Formula; Symmetry; Case; Functional; Quadrupole coupling eQVzz/h of ²⁵Mg [MHz]; Net spin on the atom (in its Voronoi cell) [electrons]
MgO; Fm-3m; P_O defect, charge 0, spin 1/2, about D3d symmetry, nucleus: Mg with 6 O at 2.09 to 2.12 Å, 3.61 Å from the atom with the most spin, mean of 2 alike; PBEsol on HSE06 geometries; 0.48; -0.001